Simulation summary

transition-state theory on rev-vdW-DF2//r2SCAN+rVV10 gives the reaction Ru(tmm)(CO)3 → Ru(tmm)(CO)2* + CO* (Ru(tmm)(CO)3 = tricarbonyl(trimethylenemethane)ruthenium) at a full inhibitor layer of isopropanol (bound by iPrOH → C3H7O* + ½ H2; 5.0 per nm²), less one molecule per cell, on bare TiN(100) (1.78 nm² cell, gas at 10 Pa) (remark: not checked against measurements; from a constrained structure, not a true saddle; its electronic state is in doubt; the top may be a constrained point on the way into the layer; with estimated vibrations) a Arrhenius activation energy of the reaction from the adsorbed state (250 °C) of 1.47 eV, a log10 of the rate constant of the reaction from the adsorbed state in s⁻¹ (250 °C) of -2.9 and a log10 of the forward rate per site in s⁻¹, ignoring the reverse reaction (250 °C) of -12.8.
transition-state theory on HSE06-D3(BJ)//r2SCAN+rVV10 predicts that H2 adsorbed on Si(100)-(2×1), with one H on each dimer atom, carrying the product of RuO4 → RuO3* + O* (with further changes of bonds, opening one of the surface's Si-Si bonds, with one of its O inserted into a bond of the surface) (1.18 nm² slab cell, gas phase at 10 Pa) (remark: not checked against measurements; the precursor's own reaction is doubtful; the reference surface relaxed to a lower form) has a log10 of the equilibrium fractional coverage by the intact molecule, ignoring reactions (250 °C) of -7.3.
r2SCAN+rVV10 predicts that the reaction O-[C3H9Si]* + AlH3(NMe3) → O-AlH2(NMe3)* + [C3H9Si]H (AlH3(NMe3) = trihydrido(trimethylamine)aluminium) at a full inhibitor layer of (dimethylamino)trimethylsilane (bound by SiMe3(NMe2) + H* → SiC3H9* + C2H7N; 2.8 per nm²) on amorphous SiO2 with 4.1 OH per nm² (1.45 nm² cell) (remark: not checked against measurements; one patch of a glass that a learned potential made; the slab has a lower form) has a transition-state energy (relative to the separated reactants) of 0.57 eV, an activation barrier (from the adsorbed state) of 1.00 eV, a reaction energy (from the separated reactants to the adsorbed products) of -0.50 eV and a reaction energy (from the separated reactants to the separated products) of -0.50 eV.
r2SCAN+rVV10 gives an inhibitor layer of aniline (bound by aniline → C6H6N* + ½ H2) on clean Rh(111) (0.99 nm² slab cell, inhibitor loading 1.0 molecules/nm²) a mean length of the N-Rh bonds to the surface of 2.06 Å, a mean length of the C-Rh bonds to the surface of 2.18 Å, a mean Bader charge of a molecule's largest adsorbed fragment of -0.42 e and a change in the cell's dipole moment from the uninhibited surface (positive if its positive end points outward) of 0.47 e Å.
transition-state theory on rev-vdW-DF2//r2SCAN+rVV10 predicts that the reaction [C5H6O2]H* + CoCp2 → [C5H6O2]Co(C5H5)* + CpH (CoCp2 = bis(cyclopentadienyl)cobalt) at a full inhibitor layer of acetylacetone (enol) (bound by Hacac → C5H7O2* + ½ H2; 2.5 per nm²) on clean Ru(0001) (1.57 nm² slab cell, gas phase at 10 Pa) (remark: not checked against measurements; with estimated vibrations) has a log10 of the rate constant of the reaction from the adsorbed state in s⁻¹ (250 °C) of -7.4.
rev-vdW-DF2//r2SCAN+rVV10 predicts that the reaction O-[C3H9Si]* + MoO2Cl2 → O-MoOCl2(O[C3H9Si])* at a full inhibitor layer of (dimethylamino)trimethylsilane (bound by SiMe3(NMe2) + H* → SiC3H9* + C2H7N; 3.1 per nm²), less one molecule per cell, on hydroxylated monoclinic HfO2(-111), with 2.3 terminal OH and 2.3 bridging OH per nm² (1.31 nm² cell) (remark: not checked against measurements; the reference layer relaxed to a lower form) has a reaction energy (from the separated reactants to the adsorbed products) of -1.73 eV.
HSE06-D3(BJ)//r2SCAN+rVV10 gives bis(ethylcyclopentadienyl)ruthenium adsorbed on a full inhibitor layer of ethanol (bound by EtOH + OH* → C2H5O* + H2O; 3.4 per nm²) on amorphous MoO3 with 4.1 OH per nm² (a model of molybdenum's native oxide) (1.46 nm² cell) (remark: not checked against measurements; its electronic state is in doubt; one patch of a glass that a learned potential made) a molecular adsorption energy (negative if bound) of -0.97 eV.
transition-state theory on r2SCAN+rVV10 predicts that H2O adsorbed on a full inhibitor layer of 1,2,4-triazole (bound by triazole + NH2* → C2H2N3* + NH3; 3.4 per nm²) on a-Si3N4 slab terminated by NH2 (4.3 nm⁻²) and NH (4.3 nm⁻²) (lateral cell area: 1.16 nm²) (remark: this method missed its lab check on layers' densities and losses; one patch of a glass that a learned potential made; the slab has a lower form) has a Arrhenius activation energy of molecular desorption (250 °C) of 0.70 eV, a log10 of the prefactor of molecular desorption in s⁻¹ (250 °C) of 16.6, a log10 of the rate constant of molecular desorption in s⁻¹ (150 °C) of 8.2, a log10 of the rate constant of molecular desorption in s⁻¹ (250 °C) of 9.8, a log10 of the rate constant of molecular desorption in s⁻¹ (350 °C) of 10.9 and a log10 of the rate constant of molecular desorption in s⁻¹ (450 °C) of 11.7.
ωB97M-V//r2SCAN+rVV10 predicts that tricarbonyl(trimethylenemethane)ruthenium adsorbed on hydroxylated rutile SnO2(110), with 4.7 terminal OH and 4.7 bridging OH per nm² (1.29 nm² cell) (remark: not checked against measurements; sensitive to the slab's thickness) has a molecular adsorption energy (negative if bound) of -0.57 eV.
rev-vdW-DF2//r2SCAN+rVV10 gives Mo(CO)6 adsorbed on a full inhibitor layer of iodoethane (bound by EtI → C2H5* + I*; 2.6 per nm²) on bare Mo(110) (1.54 nm² cell) (remark: not checked against measurements; it binds more strongly between the inhibitors; the inhibitors move aside, over an unknown barrier) a molecular adsorption energy (negative if bound) of -0.40 eV.
r2SCAN+rVV10 predicts that HfCl4 adsorbed on a full inhibitor layer of butanethiol (bound by BuSH + OH* → C4H9S* + H2O; 3.8 per nm²) on model ruthenium native oxide, disordered RuO2 on Ru(0001), OH density 3.8 per nm² (lateral cell area: 1.57 nm²) (remark: one patch of a glass that a learned potential made) has a shortest distance from the molecule's Cl to the surface's Ru of 2.37 Å, a shortest distance from the molecule's Hf to the surface's O of 2.11 Å, a height of the precursor's Hf above the undisturbed layer's top heavy atom of -4.4 Å and a net Bader charge of the adsorbed molecule of 0.11 e.
transition-state theory on rev-vdW-DF2//r2SCAN+rVV10 predicts that the reaction [C4H9S]* + MoO2Br2 → Br* + [C4H9S]MoO2Br at a full inhibitor layer of butanethiol (bound by BuSH → C4H9S* + ½ H2; 6.1 per nm²) on bare W(110) (1.48 nm² cell, gas at 10 Pa) (remark: not checked against measurements; from a constrained structure, not a true saddle; the adsorbed precursor is ionized, so this holds only at about one per cell; the separated products may be too high; the top may be a constrained point on the way into the layer; with estimated vibrations) has a log10 of the net rate per site in s⁻¹, ignoring competing reactions (250 °C) of -27.5, a log10 of the net rate per site in s⁻¹, ignoring competing reactions (400 °C) of -21.6 and a log10 of the net rate per site in s⁻¹, ignoring competing reactions (550 °C) of -17.8.
transition-state theory on r2SCAN+rVV10 predicts that the reaction Hf(NMe2)4 → Hf(NMe2)3* + NMe2* (Hf(NMe2)4 = tetrakis(dimethylamido)hafnium) at a full inhibitor layer of butanoic acid (bound by nPrCOOH → C4H7O2* + ½ H2; 6.1 per nm²), less one molecule per cell, on clean Cu(111) (1.48 nm² slab cell, gas phase at 10 Pa) (remark: not checked against measurements; a higher saddle may lie on the way; a surface atom is drawn up, over an unknown barrier; an unconfirmed saddle; the inhibitors move aside, over an unknown barrier; the product can fall back, so it assumes a further step that takes 1 s; with estimated vibrations) has a log10 of the net rate per site in s⁻¹, ignoring competing reactions (150 °C) of -47.3, a log10 of the net rate per site in s⁻¹, ignoring competing reactions (250 °C) of -41.8 and a log10 of the net rate per site in s⁻¹, ignoring competing reactions (350 °C) of -38.0.
HSE06-D3(BJ)//r2SCAN+rVV10 predicts that the reaction O-H* + RuO4 → O-RuO3(OH)* on Si0.5Ge0.5(100) whose mixed Si-Ge dimers bear OH on Si and H on Ge, on alternating sides of the row (lateral cell area: 1.22 nm²) (remark: r2SCAN+rVV10 missed its lab check on barriers; a lower path may exist; a lower, reacted state exists; an electron probably moves on adsorption; one random arrangement of the alloy) has an activation barrier (from the adsorbed state) of 0.37 eV.
r2SCAN+rVV10 predicts that pentakis(dimethylamido)tantalum adsorbed on clean c-TaN(100), distorted (lateral cell area: 1.54 nm²) (remark: not checked against measurements; the adsorbed molecule has a nearly broken bond; the ideal slab's distortion is peculiar to this cell) has a molecular adsorption energy (negative if bound) of -2.88 eV.
optB88-vdW//r2SCAN+rVV10 gives bis(ethylcyclopentadienyl)ruthenium adsorbed on a full inhibitor layer of butylphosphonic acid (bound by BuPO3H2 → PC4H10O3* + ½ H2; 5.4 per nm²), less one molecule per cell, on clean Co(0001) (lateral cell area: 1.47 nm²) (remark: not checked against measurements) a molecular adsorption energy (negative if bound) of -0.97 eV.
transition-state theory on r2SCAN+rVV10 gives the reaction O-H* + RuO4 → O-RuO3(OH)* on GaN(0001) with 3/4 ML OH and 1/4 ML H2O on the top-layer Ga atoms (1.05 nm² slab cell, gas phase at 10 Pa) (remark: this method missed its lab check on sticking probabilities; a higher saddle may lie on the way; a lower path may exist; other bonds change too; the polar slab has an unscreened field; the slab has a lower form) a Arrhenius activation energy of the reaction from the adsorbed state (250 °C) of 0.90 eV, a log10 of the prefactor of the reaction from the adsorbed state in s⁻¹ (250 °C) of 10.8, a log10 of the rate constant of the reaction from the adsorbed state in s⁻¹ (250 °C) of 2.0, a log10 of the reverse rate constant in s⁻¹ (250 °C) of 10.6 and a log10 of the forward rate per site in s⁻¹, ignoring the reverse reaction (250 °C) of -5.7.
transition-state theory on ωB97M-V//r2SCAN+rVV10 gives the reaction GaCl3 → GaCl2* + Cl* at a full inhibitor layer of aniline (bound by aniline + OH* → C6H6N* + H2O; 4.5 per nm²), less one molecule per cell, on a-Al2O3 (7.2 OH/nm²) (1.11 nm² slab cell, gas phase at 10 Pa) (remark: not checked against measurements; from a constrained structure, not a true saddle; one patch of a glass that a learned potential made; the slab has a lower form; the top may be a constrained point on the way into the layer; with estimated vibrations) a log10 of the rate constant of the reaction from the adsorbed state in s⁻¹ (250 °C) of 10.1.
transition-state theory on r2SCAN+rVV10 predicts that the reaction C2H5O* + H2O → EtOH + OH* at a full inhibitor layer of ethanol (bound by EtOH → C2H5O* + ½ H2; 4.2 per nm²) on clean Pt(111) (1.67 nm² slab cell, gas phase at 10 Pa) (remark: this method missed its lab check on layers' densities and losses; other bonds change too) has a log10 of the rate constant of desorption of the gaseous product in s⁻¹ (250 °C) of 8.7 and a log10 of the reaction probability per collision (250 °C) of -8.9.
transition-state theory on rev-vdW-DF2//r2SCAN+rVV10 (no better than guessing on published processes) predicts that the initial uptake of (cyclopentadienyl)tris(dimethylamido)hafnium with no inhibitor on bare NiAl(110) vs. amorphous SiO2 (4.1 OH nm⁻²) (precursor partial pressure 10 Pa) (remark: this method missed its lab check on sticking probabilities; first steps on ideal surfaces, not a film's selectivity; one patch of a glass that a learned potential made; the limits are for a further step that takes 1 s or no time; the slab has a lower form; this approach missed its lab check on selectivity; uptake on NiAl(110) may be too high) has a lower limit of log10 of the uptake rate on NiAl(110) over that on SiO2 (150 °C) of -7.8, a lower limit of log10 of the uptake rate on NiAl(110) over that on SiO2 (250 °C) of -7.8, a lower limit of log10 of the uptake rate on NiAl(110) over that on SiO2 (350 °C) of -7.8, a upper limit of log10 of the uptake rate on NiAl(110) over that on SiO2 (150 °C) of -3.3, a upper limit of log10 of the uptake rate on NiAl(110) over that on SiO2 (250 °C) of -4.6 and a upper limit of log10 of the uptake rate on NiAl(110) over that on SiO2 (350 °C) of -5.3.
r2SCAN+rVV10 predicts that the reaction Ru(tmm)(CO)3 → C7H5O3Ru* + H* (by C-H scission; Ru(tmm)(CO)3 = tricarbonyl(trimethylenemethane)ruthenium) on TiC (100), bare (lateral cell area: 1.21 nm²) (remark: not checked against measurements) has a reaction energy (from the separated reactants to the adsorbed products, with the surface annealed) of -0.41 eV.
transition-state theory on HSE06-D3(BJ)//r2SCAN+rVV10 gives H2 adsorbed on amorphous WO3 with 4.1 OH per nm² (a model of tungsten's native oxide), carrying the product of O-H* + MoCp2H2 → O-MoH2(C5H5)* + CpH (1.46 nm² cell, gas at 10 Pa) (remark: not checked against measurements; one patch of a glass that a learned potential made) a log10 of the equilibrium fractional coverage by the intact molecule, ignoring reactions (250 °C) of -7.8.
transition-state theory on HSE06-D3(BJ)//r2SCAN+rVV10 gives the reaction O-[C3H9Si]* + MoCl5 → O-MoCl4* + [C3H9Si]Cl at a full inhibitor layer of (dimethylamino)trimethylsilane (bound by SiMe3(NMe2) + H* → SiC3H9* + C2H7N; 2.8 per nm²) on ZnO(0001) (wurtzite, hydroxylated, bridging OH 5.6/nm²) (1.44 nm² slab cell, gas phase at 10 Pa) (remark: not checked against measurements; a surface atom is drawn up, over an unknown barrier; from a constrained structure, not a true saddle; its electronic state is in doubt; may be too low, as electrons probably enter the slab's coarsely sampled conduction band; other bonds change too; the polar slab has an unscreened field; the top may be a constrained point on the way into the layer; with estimated vibrations) a log10 of the net rate per site in s⁻¹, ignoring competing reactions (250 °C) of -14.9, a log10 of the net rate per site in s⁻¹, ignoring competing reactions (400 °C) of -11.9 and a log10 of the net rate per site in s⁻¹, ignoring competing reactions (550 °C) of -9.9.
optB88-vdW//r2SCAN+rVV10 gives the reaction Ru(tmm)(CO)3 → Ru(tmm)(CO)2* + CO (Ru(tmm)(CO)3 = tricarbonyl(trimethylenemethane)ruthenium) on Ge(100)-(2×1) with H-Ge-Ge-H surface dimers (one H per dimer atom) (lateral cell area: 1.28 nm²) (remark: not checked against measurements) a reaction energy (from the separated reactants to the adsorbed products) of 0.25 eV, a reaction energy (from the separated reactants to the separated products) of 0.39 eV and a desorption energy of the gaseous product of 0.14 eV.